{"compound": "La4IrGe3", "space_group": "Pmm2", "method": "r2SCAN", "nearest neighbours (Ir–Ge) [Å]": 2.63, "nearest neighbours (Ge–Ge) [Å]": 2.69, "nearest neighbours (La–Ir) [Å]": 3.04, "nearest neighbours (La–Ge) [Å]": 3.15}
{"compound": "Zr2WMn3", "space_group": "R-3m", "method": "r2SCAN", "interband ε2 (0.5 eV)": 47, "interband ε2 (0.75 eV)": 38, "interband ε2 (1 eV)": 31, "interband ε2 (1.25 eV)": 32, "interband ε2 (1.5 eV)": 37, "interband ε2 (2 eV)": 28}
{"compound": "tetragonal In1 Ir2 Y5", "space_group": "I4/mcm", "method": "r2SCAN", "electrons per atom (filled shells, In 5p)": 2.7, "band centre from the Fermi level (filled shells, In 5p) [eV]": -1.58}
{"compound": "monoclinic Eu1 O7 P2 Rb2", "space_group": "C2/c", "method": "HSE06", "computed least direct gap [eV]": 2.59}
{"compound": "cubic Ir2 Mg1 Si1", "space_group": "Fm3̄m", "method": "r2SCAN", "nearest neighbours (Ir–Si) [Å]": 2.59, "nearest neighbours (Mg–Ir) [Å]": 2.59}
{"compound": "rhombohedral Cs2 F12 In3 K1", "space_group": "R3̄m", "method": "r2SCAN", "formation energy [eV per atom]": -2.93}
{"compound": "orthorhombic Cd1 Cs1 Cu1 S2", "space_group": "Cmme", "method": "r²SCAN+rVV10", "quadrupole coupling size (S) [MHz]": 3.14, "highest NQR line (S) [MHz]": 1.62}
{"compound": "orthorhombic Ga1 Gd1 Rh2 Y1", "space_group": "Imm2", "method": "r2SCAN", "mean Bader charge (Gd) [e]": 1.44, "mean Bader charge (Y) [e]": 1.64, "mean Bader charge (Rh) [e]": -1.46, "mean Bader charge (Ga) [e]": -0.16}